DFT results

formula & space group & system & theory & result \\
\hline
rock-salt ScN & Fm-3m & +2.25% shear strain between [001] and [110] & PBEsol & strain energy 3.035 meV per atom; tangential stress 3.877 GPa \\
rhombohedral W3Mo3Co7 & R3m & +3% uniaxial strain along [0001] & EAM (force field) & strain energy 8.186 meV per atom; σ_uniaxial (tensile > 0) 6.308 GPa \\
t-HfO2 & - & +1.5% uniaxial strain along [001] & LDA & strain energy 2.509 meV per atom; σ_uniaxial (tensile > 0) 4.986 GPa \\
HfZr2NbO8 & P-4m2 & +3% biaxial strain in the (110) plane & PET-OMat-S (machine-learned potential) & strain energy 19.70 meV per atom; half-trace of the in-plane stress tensor (compression negative) 8.571 GPa \\
NaTiSi2O6 & C2/c & +0.75% uniaxial strain along [100] & MACE-MPA-0 (machine-learned potential) & strain energy 0.259 meV per atom; σ_uniaxial (tensile > 0) 1.007 GPa \\
orthorhombic PbSiGe6 & Amm2 & +1.6% uniaxial strain along [010] & PBEsol+D3 & strain energy 1.855 meV per atom; σ_uniaxial (tensile > 0) 1.470 GPa \\
tetragonal Rb2Ca2AsSb & P4mm & +1% biaxial strain in the (001) plane & LDA & strain energy 0.807 meV per atom; half-trace of the in-plane stress tensor (compression negative) 0.359 GPa \\
tetragonal BiOBr & P4/nmm & +1.5% uniaxial strain along [100] & optB88-vdW & strain energy 1.092 meV per atom; σ_uniaxial (tensile > 0) 1.126 GPa \\
BaSnO2 & P4mm & -0.75% biaxial strain in the (001) plane & PBE & strain energy 0.404 meV per atom; half-trace of the in-plane stress tensor (compression negative) -0.458 GPa \\
trigonal ordered Si0.5Ge0.25Sn0.25 & P3m1 & +2% biaxial strain in the (0001) plane & PW91 & strain energy 8.868 meV per atom; half-trace of the in-plane stress tensor (compression negative) 2.759 GPa \\
tetragonal Sr2ZrTiO6 & I4/m & +1.5% biaxial strain in the (001) plane & MACE-MPA-0 (machine-learned potential) & strain energy 4.982 meV per atom; half-trace of the in-plane stress tensor (compression negative) 3.916 GPa \\
MoS2 & - & 2D slab, -2% biaxial strain in its plane & PET-OMat-S (machine-learned potential) & strain energy 8.656 meV per atom; mean in-plane stress (σxx + σyy)/2 (negative in compression) -2.343 N/m \\
Ge4Se3Te & Pm & -2% biaxial strain in the (001) plane & vdW-DF-cx & strain energy 6.950 meV per atom; half-trace of the in-plane stress tensor (compression negative) -2.389 GPa \\
orthorhombic ordered Ge0.375Si0.625 & Cmm2 & -0.8% uniaxial strain along [010] & MACE-MPA-0 (machine-learned potential) & strain energy 0.517 meV per atom; σ_uniaxial (tensile > 0) -0.965 GPa \\
orthorhombic ordered Mo0.75W0.25S2 & Imm2 & -2% biaxial strain in the (010) plane & optB88-vdW & strain energy 13.05 meV per atom; half-trace of the in-plane stress tensor (compression negative) -5.845 GPa \\
CdZn2O3 & Cmc21 & +2% biaxial strain in the (001) plane, other dimensions held & MACE-MPA-0 (machine-learned potential) & strain energy 8.322 meV per atom; half-trace of the in-plane stress tensor (compression negative) 4.671 GPa \\